DFT results

Task: estimate the DD-r²SCAN result for Sc on Si's site next to interstitial O in 4H-SiC [P63mc] (in its lowest form at each charge) (remark: not checked against measurements).
Answer: P$_{min}$ (q = -1, E$_F$ at VBM), lowest principal value of the elastic dipole tensor P$_{ij}$ (P > 0 for expansion) 15.1 eV, intermediate principal value of the force dipole tensor (elastic dipole, positive for dilation of the crystal) in the -1 charge state, E$_F$ at the valence band top 24.1 eV and maximum principal elastic dipole, charge -1, E$_F$ − E$_{VBM}$ = 0 (positive for expansion) 45.2 eV

Task: estimate the r²SCAN+rVV10 result for rock-salt AlN co-doped with 12.5 at.% Mg and 12.5 at.% Ge (cation basis) (zero stress, one Al$_{36}$Mg$_6$Ge$_6$N$_{48}$ special quasirandom structure (SQS)) (remark: this method missed its lab check).
Answer: E − E$_{wz}$ 317.0 meV per formula unit